Within PBEsol, RbAuIBr$_{2}$ (space group P-1) is found to have a calculated density of 5.440 g/cm^3, a mean nearest-neighbor separation of 2.705 angstrom, a lattice parameter along the a axis of 7.364 angstrom, a b-axis length of 7.640 angstrom, a cell length c of 8.145 angstrom and a mean shortest distance from I to any other atom of 2.691 angstrom. Within MACE-MPA-0+D3(BJ) (machine-learned potential), ScGaO$_{3}$ (space group C2/m) is found to have a Hill shear modulus of 68.23 GPa, a Hill-averaged Young's modulus of 178.4 GPa, a Poisson's ratio (Hill) of 0.307, a polycrystalline P-wave velocity of 7.349 km s⁻¹, an aggregate shear-wave velocity V$_{S}$ of 3.877 km s⁻¹ and a Debye temperature Θ$_{D}$ from the average sound velocity of 565.2 K. Within r2SCAN, the (0001) surface of dhcp Co (space group P63/mmc) (13.9 Å film) is found to have a density of states within about 0.2 eV of the Fermi energy of 0.697 states/eV per atom, a spin polarization near E$_{F}$ of -64.47 % and a max. atomic spin moment m$_{s}$ of 1.852 Bohr magnetons. V$_{S}^{0}$ in Pb$_{2}$SSe (space group R-3m) (28-atom cell, from the pure elements) was studied in SevenNet-l3i5 (machine-learned potential), where its formation energy E$_{f}$ equals 1.73 eV. Li$_{i}^{0}$ in Cd$_{5}$S$_{2}$SeTe$_{2}$ (space group Cm) (30-atom cell, from the pure elements) was studied in r2SCAN, where its formation energy E$_{f}$ equals -0.32 eV. A (10-11) slab of lonsdaleite (C) (4.8 Å film, hydrogen-capped) was studied in r2SCAN, where its VBM depth below vacuum equals 4.00 eV. Within HSE06@PBE, HfZrO$_{4}$ (010) (space group Pc) (10.5 Å film) is found to have an EA of 2.49 eV. As measured, InSe (rhombohedral, R3m) has a formation enthalpy of -118 kJ/mol (298 K). InSe (space group Pnnm) was studied in PET-MAD-S 1.6+D3(BJ) (machine-learned potential), where its formation energy per atom equals -0.65 eV per atom. Within LDA, Sn$_{Sb}$ (site 2 of 4) in In$_{5}$AlSb$_{6}$ (space group Pmm2) (1 in 12) is found to have a computed HOMO-LUMO gap of 0.000 eV. The (101) surface of L10 NiFe (space group P4/mmm) (12.1 Å film) was studied in PBEsol, where its density of states within about 0.2 eV of the Fermi energy equals 0.811 states/eV per atom, its spin polarization near E$_{F}$ equals -51.02 % and its max. atomic spin moment m$_{s}$ equals 2.753 Bohr magnetons. SnPtS$_{4}$ (space group P2/m) was studied in PBE+D3(BJ), where its effective mass of electrons equals 0.48 m0. Within HSE06, HfZr$_{2}$S$_{6}$ (11-20) (space group P-3m1) (7.0 Å film) is found to have a computed band gap of 1.90 eV.